r²SCAN+rVV10 predicts that the etch step (*O)2SiF2 + H2O(g) → (*O)SiF2(OH) + *OH (H2O breaking the Si-O back bond; once the site has reacted with 1 HF) on non-crystalline SiO2 with free OH at an areal density of 1.4 nm⁻² (at the Si that starts bonded to F at 1.58, F at 1.58, O at 1.59 and O at 1.60 Å, whose 1.60 Å bond breaks, 1.45 nm² cell) (remark: not checked against measurements; one patch of a glass that a learned potential made; one site of one small amorphous model; the surface is metastable, as it has a lower form) has a ΔE_ads prior to reaction (< 0 when bound) of -0.45 eV, a ΔE (separated reactants → product) of -0.11 eV and a reaction energy ΔE at the best site identified (product minus isolated reactants) of -0.49 eV. RPBE//r²SCAN+rVV10 gives the reaction PH3(g) → PH2* + H* (dissociative adsorption) at two bonded surface atoms (bare Si and bare Si) on otherwise H-terminated Si(110) (1.25 nm² cell) (remark: not checked against measurements) an adsorption energy of the reactant before it reacts (negative values mean binding) of -0.47 eV and a reaction energy ΔE, separated reactants → product of -1.73 eV. rev-vdW-DF2//r²SCAN+rVV10 predicts that the ligand transfer F* + SiCl4 → Cl* + SiFCl3, which hands Cl to a top In atom (originally bonded to 6 F) on (01-12) InF3 surface (1.17 nm² cell) (remark: not checked against measurements) has a ΔE_ads before reaction (negative if bound) of -0.34 eV, a ΔEr from isolated reactants to desorbed products of -0.83 eV, a ΔE_rxn (separated reactants → adsorbed products, before desorption) of -0.91 eV and a desorption energy of the volatile product of 0.08 eV. rev-vdW-DF2//r²SCAN+rVV10 predicts that the reaction O-SiMe3* + NH3 → O-H* + SiMe3(NH2) (inhibitor's displacement; following O-H* + SiMe3(NMe2) → O-SiMe3* + HNMe2; the grafted Si is bonded to one O of the surface) on hydroxylated α-Al2O3 substrate, (0001) face, bridging OH site density 15.3 nm⁻² (1.37 nm² cell) (remark: not checked against measurements) has an adsorption energy of the reactant before it reacts (negative values mean binding) of -0.47 eV, a reaction energy after desorption of the gaseous product, relative to the separated reactants of 0.51 eV, a ΔE_rxn from the separated reactants to the adsorbed products, prior to desorption of -0.20 eV and a desorption energy of the gas-phase product of 0.71 eV. RPBE//r²SCAN+rVV10 predicts that the reaction SiH3CH3(g) → SiH2CH3* + H* (dissociative adsorption) at the two atoms of one dimer (bare Si and bare Si) on clean 2×1-reconstructed Si(001) surface with one As atom at the nearest like surface site to which the reaction site is not bonded (2.36 nm² cell) (remark: not checked against measurements) has an adsorption energy of the reactant before it reacts (negative values mean binding) of -0.02 eV and a reaction energy ΔE, separated reactants → product of -1.72 eV. RPBE//r²SCAN+rVV10 predicts that the reaction SiH2Cl2(g) → SiHCl2* + H* (dissociative adsorption; SiHCl2 goes to the C atom and H to the Si atom) at an atom of a step's edge and a top atom bonded to it (bare C and bare Si) on otherwise hydrogen-terminated 4H-SiC(0001) surface with steps one bilayer high (2.62 nm² cell) (remark: not checked against measurements) has an adsorption energy of the reactant before it reacts (negative values mean binding) of 0.13 eV and a reaction energy ΔE, separated reactants → product of -1.47 eV. r²SCAN+rVV10 predicts that the etch step HF(g) → F (on 1 In and 1 Zn) + H (on 1 O) (HF splitting its H-F bond, starting over In and O) on bare a-InGaZnO4 slab (1.16 nm² cell) (remark: not checked against measurements; one patch of a glass that a learned potential made) has a ΔE_ads before reaction (negative if bound) of -0.87 eV and a ΔE_rxn (separated reactants → product) of -1.71 eV. HSE06-D3(BJ)//r²SCAN+rVV10 with a ωB97M-V cluster correction predicts that the etch step (*N)2(*NH)Si(OH) + HF(g) → (*N)2(*NH)SiF + H2O(g) (HF replacing OH) on NH2/NH-terminated β-Si3N4(0001) (6.0 NH2/nm², 6.0 NH/nm²) (1.50 nm² cell) (remark: not checked against measurements) has a ΔE_ads prior to reaction (< 0 when bound) of -0.65 eV, a relative energy of the separated products (separated reactants = 0) of -0.23 eV, a ΔE (separated reactants → adsorbed products) of -0.70 eV and a desorption energy E_des of the volatile product of 0.48 eV. RPBE//r²SCAN+rVV10 predicts that the etch step (*Ge)(*GeH)2GeF + HF(g) → (*Ge)(*GeH)GeF2 + *GeH2 (HF breaking the Ge-Ge chain bond) on Ge(110) with a monolayer of H (one on each outermost Ge atom) (1.36 nm² cell) (remark: not checked against measurements) has a ΔE_ads prior to reaction (< 0 when bound) of -0.22 eV and a ΔE (separated reactants → product) of 0.96 eV. HSE06-D3(BJ)//r²SCAN+rVV10 with a ωB97M-V cluster correction gives the etch step (*Si)2SiF2 + HF(g) → (*Si)SiF3 + *SiH (HF breaking the Si-Si back bond; once the site has reacted with 1 HF) on Si0.5Ge0.5(100)-(2×1):H (one H per dimer atom) (at the Si that starts bonded to F at 1.60, F at 1.61, Si at 2.34 and Si at 2.35 Å, whose 2.35 Å bond breaks, 1.22 nm² cell) (remark: not checked against measurements; one random arrangement of the alloy) a ΔE_ads prior to reaction (< 0 when bound) of -0.27 eV and a ΔE (separated reactants → product) of -1.31 eV. rev-vdW-DF2//r²SCAN+rVV10 gives the reaction SiH4(g) → SiH3* + H* (dissociative adsorption; SiH3 goes to the As atom and H to the Ga atom) at a threefold atom at the trench's edge and the dimer atom that it bears (bare Ga and bare As) on clean GaAs(001)-β2(2×4) (2.55 nm² cell) (remark: not checked against measurements) an adsorption energy of the reactant before it reacts (negative values mean binding) of -0.29 eV and a reaction energy ΔE, separated reactants → product of -0.48 eV. HSE06-D3(BJ)//r²SCAN+rVV10 gives the etch step *HfF4 + HCl(g) → *HfF4-Cl + H (on 1 O) (HCl splitting its H-Cl bond) on a-HfO2 with an areal fluorine density of 6.7×10¹⁴ cm⁻² (at a site where one Hf atom starts bonded to O at 1.96, O at 2.03, O at 2.03, F at 2.16, F at 2.18, F at 2.25, F at 2.43 Å, 1.19 nm² cell) (remark: not checked against measurements; one patch of a glass that a learned potential made; one site of one small amorphous model; the surface is metastable, as it has a lower form) a ΔE_ads before reaction (negative if bound) of -0.70 eV.